Calculated properties

With r²SCAN+rVV10, we obtain for a free-standing (101) film of 8 cation layers cut from non-polar orthorhombic (Pbcn) HfO2 (indexed on a 4.9 × 5.7 × 5.2 Å cell, bare) (remark: not checked against measurements; the k-mesh can miss a band edge) an electron affinity (from the bulk band edge, mean of both faces) of 1.83 eV.
With r²SCAN+rVV10, we obtain for a free-standing (010) film of 6 cation layers cut from monoclinic (P21/c) ZrO2 (with 2 × (O replaced by NH) on each face per 27 Å² cell) (remark: not checked against measurements; sensitive to the arrangement of H; the k-mesh can miss a band edge) an electron affinity (from the bulk band edge, mean of both faces) of 1.80 eV.